At the LDA level, N substituting for S (next to 1 Hg and 3 Mg) in MgHgS2 (space group R3m) (under +1.5% of biaxial strain in the (0001) plane ({111} on the underlying cubic axes), 25% N) (remark: doubtful: differences from other cells or methods may come from unequal k-meshes, smearings or other settings) shows a largest spin moment on one atom of 0.293 μB.
According to revPBE, CuF4Na2 (space group P21/c) has a largest spin moment on one atom of 0.717 μB.
At the r2SCAN0 level, spinel CdCr2Se4 shows a largest spin moment on one atom of 3.241 μB.
According to r²SCAN, Co5F5NaO3 (space group Cm) (remark: not the ground state) has a largest spin moment on one atom of 2.535 μB.
According to WC, a 2D sheet of Br2CdCl2Mn has a largest spin moment on one atom of 4.372 μB.
At the PBE level, S substituting for Br in CsBr (space group I4/mmm) (under -1.5% of biaxial strain in the (001) plane, 1 in 16) (remark: doubtful) shows a largest spin moment on one atom of 0.437 μB.
According to LDA, a 2D sheet of Cl4Fe3InO4 (remark: not the ground state) has a largest spin moment on one atom of 3.696 μB.
At the PBE level, Co3F8Zn (space group P2/m) shows a largest spin moment on one atom of 2.641 μB.
According to PBEsol, substitutional Ga on the Al site (Ga_Al) in AlV3 (space group Pm-3n) (doped with 12.5% gallium) has a largest spin moment on one atom of 0.185 μB.
At the PBE level, CoCO3 (space group R-3c) shows a largest spin moment on one atom of 2.576 μB.
According to r²SCAN, CoMoSi (space group F-43m) has a largest spin moment on one atom of 0.515 μB.
At the HSE06 level, substitutional Cr on the Cd site (Cr_Cd) in rock-salt CdO (doped with 12.5% chromium) shows a largest spin moment on one atom of 3.109 μB.